DFT results

compound, case, method, remark, Pt 4f core-level shift relative to the mean binding energy inside the defect-free electrode [eV]
Pt(111)-electrode/monoclinic HfO2(010)/Pt(111)-electrode structure, Pt atom (bonded to 1 F at 2.24 Å and 9 Pt at 2.65 to 3.02 Å; bonded to the added F; 0.3 Å into the electrode from the electrode's outer plane) at interstitial F (1.9 Å into the monoclinic HfO2(010) from the electrode's outer plane) in a stack, LAK ΔSCF on r2SCAN geometries, atoms' shifts narrowly missed their lab check; one small model of the interface, -0.03